According to r2SCAN+D3(BJ), Ga-site In (In_Ga) (3-fold site) in GaB3N2P2 in Cm, no. 8 (1 in every 4 substituted) has a mean distance from the doped site to its 3 nearest neighbours of 2.158 Å and a change in volume per atom of 2.162 %.
According to HSE06+D3(BJ), La2PbI2 in P-3m1, no. 164 has a calculated widest gap near the Fermi level of 0.329 eV and a calculated gap between filled and empty levels of 0.329 eV.
According to TPSS, the (11-20) surface plane of AlBNP in P3m1, no. 156 (d_slab = 7.9 Å) has an electron affinity of 3.30 eV.
At the WC level, the (101) surface plane of Sr5O4 in I4/m, no. 87 (d_slab = 8.8 Å) (remark: doubtful: it includes the strain energy of another functional's geometry) shows a surface energy of 0.57 J/m².